[HSE06 on r²SCAN geometries] low-density a-InGaZnO₄ model with ρ = 5.24 g·cm⁻³, O atom (bonded to 1 In and 3 Zn; 3.01 Å from the defect) at an O vacancy holding one H (charge -1; as H on metal; the missing O was bonded to 1 In, 1 Ga and 1 Zn; nearest metals Zn at 1.5 Å, Ga at 1.9 Å, In at 2.2 Å, Zn at 2.7 Å and In at 3.1 Å) (remark: such values missed their lab check; a learned potential made the glass; metals trap two of the electrons, and in HSE06 such forms are almost never as stable as charge +1): ¹⁷O quadrupolar coupling constant C_Q = 1.75 MHz